Simulation summary

Formula, Method, Remark, Result
the reaction Ru(CH2CHCHCH2)(CO)3* + O* → Ru(CO)3* + CH2CHCHCH2O* on Ru(0001), harmonic transition-state theory on rev-vdW-DF2, "this method missed its lab check on barriers; the saddle is only one stage's, and another may be higher; a much lower path may exist; DFT didn't follow the whole path", "common logarithm of the rate constant of the forward reaction in s⁻¹ per site, at 200 °C and unit coverages -14.2; common logarithm of the rate constant of the forward reaction in s⁻¹ per site, at 300 °C and unit coverages -9.3; common logarithm of the rate constant of the forward reaction in s⁻¹ per site, at 400 °C and unit coverages -5.8; log10 of the site-normalized backward rate constant in s⁻¹ at unit coverages, 300 °C -1.1"
reaction AlCpCl* → AlCl* + (Cp)* on Al-terminated Al3Ti(110), harmonic transition-state theory on rev-vdW-DF2, this method missed its lab check on barriers, "log10(k_f/s⁻¹) at 200 °C 6.7; log10(k_f/s⁻¹) at 300 °C 7.8; log10(k_f/s⁻¹) at 400 °C 8.6; log10 of the site-normalized backward rate constant in s⁻¹ at unit coverages, 300 °C 10.5"